Calculated properties

## calcium cyanamide (R-3m), +1.5% strain applied along the [0001] axis
PET-OMat-S (machine-learned potential) results
mean κ_lat (T = 300 K): 13.14 W/m·K
lattice thermal conductivity perpendicular to the c axis at 300 K: 12.88 W/m·K
c-axis κ_lat at 300 K: 13.65 W/m·K
lattice thermal conductivity (κ_xx + κ_yy + κ_zz)/3 at 300 K with one isotope per element: 13.34 W/m·K